First-principles data

Formula & Symmetry & System & Method & Result \\
\hline
Y$_{5}$PdAl$_{4}$ & P4/mmm, No. 123 & (110)-oriented surface, t$_{film}$ = 10.0 Å & r2SCAN+SOC & work function 3.35 eV \\
NbS2 & - & As substituting for S in a sheet, 1 in 24 & GAM & work function 5.38 eV \\
Ba$_{3}$As$_{2}$P & P-62m, No. 189 & V$_{P}$[0] defect, simulation box of 36 atoms & DFT-HSE06 & theoretical largest eigenvalue gap in the neighborhood of the Fermi level 0.954 eV; theoretical highest occupied to lowest unoccupied eigenvalue gap 0.000 eV \\
HfNb$_{2}$C$_{3}$ & P-3m1, No. 164 & - & DFT-PBEsol & bulk modulus B$_{0}$ 296 GPa \\